{"formula": "NaGaSnO4", "sg": "#82", "case": "constrained to the NaGaGeO4 lattice", "xc": "DFT-HSE06", "calculated band gap [eV]": 4.1}
{"formula": "CsMgAgSe2", "sg": "#67", "case": "constrained to the CsMgAgS2 lattice", "xc": "DFT-HSE06", "calculated band gap [eV]": 3.0}
{"formula": "Mg2LaSi2", "sg": "#123", "xc": "DFT-HSE06", "calculated band gap [eV]": 0.0}
{"formula": "GeSiCSn", "sg": "#9", "xc": "SG4", "calculated band gap [eV]": 0.0}